According to ωB97M-V/SMD//B3LYP-D4, Si–O bond cleavage in SiF₃-OGe(OH)₃ (a cluster model of SiGe oxide) by H₃PO₄ in aqueous solution (associative attack at 1 molar etchant, with 3 more water molecules included explicitly) (remark: this method missed its lab check) has a first transition-state free energy referenced to the reactants at infinite separation (silicon–oxygen bond formation, 25 °C) of 13.5 kJ/mol and a ΔG(INT1, adduct) at 25 °C relative to separated reactants of -2.9 kJ/mol. At the HSE06 on r2SCAN geometries level, an O atom (bonded to 4 Zn at 1.95 to 2.06 Å) in amorphous InZnO_x (In/Zn = 1/2) (pristine structure from quench run 5) (remark: such values missed their lab check; a learned potential made the glass) shows an electric quadrupole coupling constant C_Q of the O-17 nucleus of -2.12 MHz. At the r2SCAN+rVV10//rev-vdW-DF2 level, Co(iPr-dad)2 adsorbed on Co/Si-terminated CoSi(100) precovered with 15.4 Si per nm² (1.56 nm² cell, iPr-dad: 1,4-diisopropyl-1,4-diazabutadiene) (remark: the same calculation in rev-vdW-DF2 missed its lab check on clean surfaces; the surface itself rearranges; an adsorbed state may be short-lived; the energy of spin polarization is rev-vdW-DF2's; the layer is metastable; the slab's lower magnetic state isn't used; it binds differently on the clean surface) shows a weakening of adsorption relative to the clean surface (positive if weaker) of 0.27 eV. At the RPBE//r2SCAN+rVV10 level, the reaction SiH3(NiPr2) → SiH3* + NiPr2* (dissociative adsorption) on 0.5 ML O/W(110) in the (2×1) phase with O in threefold hollows (1.13 nm² surface cell) (remark: not checked against measurements) shows an E_ads before reaction (negative = bound) of 0.22 eV, an overall reaction energy, from the separated reactants to the product of 1.99 eV and a best-site reaction energy, separated reactants to product (best of the sites found) of 1.03 eV. At the r²SCAN level, cleavage on the (110) plane of CuPd (Pm-3m) (cut between atomic planes 2.11 Å apart, with Cu and Pd outermost on both sides) shows a surface broken bond density D_b of 63.7 per nm² and a longitudinal elastic constant normal to the plane of 274 GPa. At the DD-r2SCAN level, a silicon antisite on the nitrogen site paired with a silicon antisite on the nitrogen site in beta-silicon nitride (most stable geometry for each charge state) (remark: the pair may not be bound; not checked against measurements) shows an Ω_rel for q = +2 with E_F at the valence-band maximum of 32.0 Å3, a relaxation volume (charge state +2, electron reservoir at the CBM) of 36.5 Å3, a sensitivity of the defect formation energy to biaxial tensile strain in the (001) plane, charge state +2, electron chemical potential at the VBM of -1393 meV/% and a dE_f/dε (uniaxial stress ∥ [100], tensile ε > 0, q = +2, E_F = E_VBM) of -401 meV/%. According to PBEsol with a finer k-mesh on r2SCAN+rVV10 geometries, a shorted capacitor of polar (Pca21) Hf0.5Zr0.5O2 (001) between O-ended RuO2(100) electrodes (8 cation planes thick, ordered alloy, rutile RuO2 strained to fit the film, abrupt single-domain model, polarization counted from cubic fluorite, with 1/2 O removed and 1/2 F added for each outermost cation at its top interface, polarized toward the top interface) (remark: not checked against measurements; an electrode reconstructed; an energy is sensitive to spin; the reference film became distorted at an interface; includes any change in the interface's reconstruction) has an energy change from the stoichiometric interface (relative to O2 and F2 at 0 K, uncorrected) of -1.08 eV per O replaced. According to PBE0-D3(BJ) on r2SCAN+rVV10 geometries, the reaction Zr-O + H2 → Zr-H + H-O of one molecule with one Zr-O bond in amorphous phase of Zr₂Al₂O₇ (attack on the Zr of an ZrO7 unit at one 2.23 Å bond chosen for a low saddle point, leaving O shared by 3 Zr at 87° and 146° to that bond) (remark: a learned potential made the glass) has a theoretical gamma-point energy gap of the simulation cell before exposure to the molecule of 6.20 eV, a theoretical cell bandgap at the Γ point with the molecule adjacent, prior to reaction of 6.32 eV, a theoretical E_g (Γ point, TS) of 5.77 eV and a theoretical E_g(Γ) of the product cell of 5.84 eV. At the ωB97M-V/SMD//B3LYP-D4 level, oxidation of the Si-H bond of Si(GeH₃)₃-H (SiGe cluster model) by H₂O₂(aq) with F⁻(aq) (extra explicit H2O: 3, etchant: 1 M and preassociated, oxidation: multistep) (remark: this method missed its lab check) shows an effective activation Gibbs energy at 25 °C (maximum rise above the lowest preceding minimum, reactants included) of 132.7 kJ/mol and a log10 of the pseudo-first-order Eyring rate constant per bond in s⁻¹ at 25 °C and 1 mol/L preassociated etchant of -10.5. According to r2SCAN+rVV10, the band of the N-H stretch of hydrogen-bonded NH bonded to Ga and Hf (one mode per cell) at the reacting site after the step N-H* + HfCl4 → N-HfCl3* + HCl on GaN(101̄0) with 1 ML NH₂ atop surface Ga and 1 ML H atop surface N (one per site) (cell area 1.0 nm²) (remark: the product may have lower forms) has a harmonic vibrational frequency of 3248 cm^-1 and a harmonic freq. (deuterated, H → D) of 2376 cm^-1. At the PBEsol level, the band of the antisymmetric Co-C stretch of CH bonded to two C and Co (2 modes per cell) at the reacting site after the step CoCp(CO)2 → Co(C5H5)(CO)* + CO* on pristine Rh(111) (cell area 1.0 nm²) (remark: such values missed their lab check in r2SCAN+rVV10; the product may have lower forms) shows an ω_harm (intensity-weighted mean) of 368 cm^-1. According to ωB97M-V//ωB97X-D3(BJ), the reactant complex for gas-phase abstraction from WO₂Cl₂ by SiCl₃ to give WO₂Cl and SiCl₄ (doublet state) (remark: not checked against measurements; strong spin-orbit coupling is left out) has a H − H(separated reactants) at 298 K of -14.0 kJ/mol. At the r2SCAN+rVV10 level, an N atom (bonded to H and 2 C, and to Ta of the surface) of intact adsorbed pyrrole on distorted form of the adsorbate-free c-TaN(100) surface (adsorbed at a surface density of 0.65 × 10¹⁴ per cm²) (remark: the thin slab distorts; the surface is metastable, as it has a lower form) shows a d_N-H of 1.02 angstrom, a d_N-C of 1.55 angstrom, a d(N–Ta_surf) of 2.27 angstrom and a height relative to the topmost heavy atom of the surface before adsorption of 1.4 angstrom. At the PBEsol on r2SCAN geometries level, the recoil ejection of MoF from the surface of initially clean Mo(100) with 7.6 F atoms added per nm² (kick along the outward normal to the group MoF as a whole with ligands that it shared with its neighbours, which has 8 Mo-Mo and 1 F-Mo bonds to the surface and whose Mo lies 1.60 Å below the highest atom, 0.79 nm² cell at 0 K) (remark: the same calculation in r2SCAN missed its lab check on differences between elements' cohesive energies) shows an unrelaxed binding energy of MoF (cost of removal as a neutral unit, all atoms fixed) of 8.39 eV. According to r2SCAN with HSE06 band edges, a chromium atom occupying a carbon lattice site in silicon carbodiimide nitride (Aea2) (remark: such peaks were too low in GaN; this method missed its lab check on levels) has an E_em (radiative h⁺ capture, initial charge -1) of 1.84 eV. At the r²SCAN level, an O vacancy with added N near the interface of SiO2 on the polar faces of Al0.25Ga0.75N (1.0 Å into the amorphous SiO2 from interface 1, the metal face, (0001), of Al0.25Ga0.75N against SiO2) (remark: one site in one model; not checked against measurements) shows an energy released on binding a free N atom, with the defect in charge state +1 both before and after of 4.84 eV, an energy released on binding a free N atom, with the defect in charge state 0 both before and after of 5.31 eV and a N binding energy E_b (free-atom reference, positive if bound, E_F at the Al₀.₂₅Ga₀.₇₅N CBM) of 6.08 eV. According to HSE06-D3(BJ)//r2SCAN+rVV10, the etch step (*Ge)SiH(OH)2 + HCl(g) → *GeH + SiHCl(OH)2(g) (HCl breaking the last Si-Ge back bond) on H-Ge(111) surface with each top Ge atom singly terminated (1.25 nm² surface cell) (remark: its k-points omit Γ, so the gap may be too wide) has a slab LUMO energy vs. vacuum after reaction, with any gas-phase product removed of -3.05 eV. At the LC-ωPBE-D3(BJ)/SMD//B3LYP-D4 level, the aqueous cleavage of the Ge-Ge bond of GeH3-GeH3 (a cluster model of germanium) by water (helped by H3PO4) (3 extra explicit H2O, [etchant] = 1 M, direct, adduct-free alternative to the lowest pathway found) (remark: this method missed its lab check; ωB97M-V's barriers for Ge and SiGe are far above those from measured etch rates) shows an effective activation Gibbs energy at 25 °C (maximum rise above the lowest preceding minimum, reactants included) of 189.8 kJ/mol. According to r²SCAN, a free-standing 1.84 nm diameter [110] nanowire of titanium mononitride (Fm3̄m) (modeled as a periodic Ti₄₂N₄₂ cell of 84 atoms) (remark: not checked against measurements; magnetic here, unlike the bulk, perhaps spuriously) has an energy ΔE above the bulk crystalline phase (T = 0 K) of 0.351 eV/atom and a surface excess energy based on nominal area at 0 K of 2.72 J/m². According to rev-vdW-DF2, an ordered monolayer of C6H6O (R-OH → RO* + H*, R = phenyl, H* on a surface anion) on unmodified RuO₂ (110) surface (2-molecule cell, 5.1 molecules/nm²) (remark: this kind of calculation missed its lab check; r2SCAN+rVV10's magnetism here may be an artefact; without spin, though the layer may be magnetic) has a ML thickness (top atom of uncoated substrate to top atom of film, leaving out H) of 4.7 angstrom. According to rev-vdW-DF2, an ordered monolayer of the amine C12H27N (R-NH2 → RNH2*, R = dodecyl) on clean β-Ga₂O₃(010) slab (remark: this kind of calculation missed its lab check; at one density or more, includes a rearrangement of the surface) has a packing density with the lowest energy per molecule among 1.46, 2.91 and 4.37 of 1.46 molecules/nm². According to PBEsol ΔSCF on r2SCAN+rVV10 geometries, a C atom (in C4H10AlO3; bonded to 3 H and C; one of 2 alike) of the adsorbed product of the step O-AlEt2* + O3 → O-AlEt(OOOEt)* (earlier: AlEt3 monomer binds at O-H and loses Et as C2H6) on α-cristobalite SiO2(101) with 4.9 single silanols per nm² (coverage 0.61 per nm²) (remark: its lab check passed, but had no case like this; the product may have lower forms) has a C 1s BE (vs. E_vac of the adsorbate-free surface, one-point calibration to experiment) of 289.92 eV. According to r2SCAN+rVV10, the TiN/o-Hf₀.₅Zr₀.₅O₂/TiN stack in short circuit ((001)-oriented Pca2_1 film, Ti-terminated (111) electrodes) (8 cation planes thick, ordered alloy, rock-salt TiN strained to fit the film, single domain, polarization counted from cubic fluorite, with Al in place of all the outermost cations and 1/2 O removed for each outermost cation at its top interface, polarized away from the top interface, planes counted from the interface that the polarization points away from) (remark: not checked against measurements; the film became distorted at an interface) has a mean cation Bader charge q_Bader in cation plane 7 of 2.54 e and a mean cation Bader charge q_Bader in cation plane 8 of 1.98 e. At the r2SCAN+rVV10 level, initially clean InP(110) after adsorption of 10.9 H atoms per nm² (1.47 nm² surface cell) (remark: a rebuilt layer, which a real surface needn't reach; from a provisional projection) shows a mean pre-modification ICOHP of the unbroken back bonds to In for a lifted surface P atom that binds 3 added H of -5.07 eV and an average ICOHP of the intact P–In back bonds after modification for a lifted surface P atom bonded to 3 added H of -3.21 eV. At the rev-vdW-DF2 level, SiCl₄* dissociation into SiCl₃* and Cl* on Si-terminated NbSi₂(101̄2) with 6.5 preadsorbed Br atoms per nm² (surface cell area 1.53 nm²) (remark: the surface itself rearranges; the layer rearranges into a higher form than its reference, and a lower one may exist; DFT didn't follow the whole path) shows a Cl-Si bond length in the transition state (breaking bond) of 2.15 angstrom, a magnitude of the TS imaginary frequency with the slab atoms held fixed of 90 cm^-1, a net adsorbate charge at the transition state from Bader analysis of -0.34 e and a ZPE correction to the forward barrier of -0.02 eV. At the PBEsol on HSE06 geometries level, C on O's site next to C on O's site in monoclinic ZrO2 (P21/c) (charge -1, spin 1/2, on the O site with 4 Zr at a mean 2.21 Å and the O site with 3 Zr at a mean 2.09 Å, about C1 symmetry, nucleus: Zr with 6 O at 2.03 to 2.51 Å and 1 C at 2.26 Å, 2.26 Å from the atom with the most spin) (remark: hardly checked against measurements for such a metal; this charge is never the stable one; much of the isotropic part may be the PAW potential's error; the isotropic part is numerically unsure by about 3 MHz; the orbital term is left out, and may be large; the isotropic part lacks core polarization) shows a ⁹¹Zr Fermi contact term A_iso of 20.6 MHz. At the DLPNO-CCSD(T)/CBS//B3LYP-D4 plus ωB97M-V/SMD solvation level, the aqueous cleavage of the B-O bond of B(OH)2-OSi(OH)3 (a cluster model of borosilicate glass) by water (2 further explicit waters, in pure water, associative path) (remark: this method missed its lab check) shows a free energy of the pre-reaction complex with respect to the isolated reactants at 25 °C of 13.7 kJ/mol, a first transition-state free energy referenced to the reactants at infinite separation (boron–oxygen bond formation, 25 °C) of 48.1 kJ/mol, a ΔG(INT1, adduct) at 25 °C relative to separated reactants of 47.1 kJ/mol, a G_rel of the 2nd TS (3 H transfers, T = 25 °C, zero at isolated reactants) of 83.5 kJ/mol, a Gibbs free energy change from the separated reactants to the second intermediate, an adduct, at 25 °C of 66.1 kJ/mol and an Int3 adduct free energy vs. free reactants (25 °C) of 83.3 kJ/mol. According to PBEsol, the band of the C-C stretch of CH bonded to two C and two Ru (mixed with the bend of CH bonded to two C and Ru; the higher in wavenumber of 2 such; one mode per cell) at the reacting site after the step RuCp2 → C10H9Ru* + H* (RuCp2 dissociates at a C-H bond of a ring) on pristine Ru(0001) (cell area 1.0 nm²) (remark: not checked against measurements; the product may have lower forms) has an out-of-plane IR intensity per cell of 0.0 km/mol. At the r²SCAN level, calcium diffusion via vacancies in nickel monosilicide (Pnma) (Si-site species + V_Si pair, cell setting b < a < c, chemical-potential range cut off by elemental precipitation or spontaneous vacancies, stability against other compounds not imposed) (remark: this method missed its lab check; an upper bound; diffusion in real samples may be far faster) shows a Ni-rich activation energy for diffusion via equilibrium vacancies of 1.47 eV and a Si-rich activation energy for diffusion via equilibrium vacancies of 2.41 eV. According to G0W0@ωB97X-D3(BJ)//ωB97X-D3(BJ), gaseous SiCl2(OMe2) (name: dichloro(dimethyl ether)silicon) has an ionization energy of occupied level 7, counted from the highest, degenerate levels grouped of 13.2 eV, an ionization energy of occupied level 8, counted from the highest, degenerate levels grouped of 14.2 eV, an ionization energy of occupied level 9, counted from the highest, degenerate levels grouped of 15.0 eV, an ionization energy of occupied level 10, counted from the highest, degenerate levels grouped of 15.6 eV, an ionization energy of occupied level 11, counted from the highest, degenerate levels grouped of 15.8 eV and an ionization energy of occupied level 12, counted from the highest, degenerate levels grouped of 17.8 eV. At the DD-PBE0 on HSE06 geometries level, a fluorine atom occupying a carbon lattice site paired with a vanadium atom occupying a silicon lattice site in 4H-silicon carbide (4H polytype, charge +3, spin 1/2, on the quasi-cubic site of C and the quasi-cubic site of Si, about C1 symmetry, nucleus: Si with 4 C at 1.85 to 1.94 Å and 1 V at 2.62 Å, 2.62 Å from the atom with the most spin) (remark: the isotropic part lacks core polarization) shows a ²⁹Si Fermi contact term of -34.2 MHz and an A_dip(²⁹Si) (A∥ = A_iso + 2A_dip) of -1.13 MHz. According to B2GP-PLYP-D3(BJ)//ωB97X-D3(BJ), gaseous NiMe2(tmeda) (name: dimethyl(tetramethylethylenediamine)nickel) has a triplet energy relative to the singlet (without ZPE) of 0.81 eV.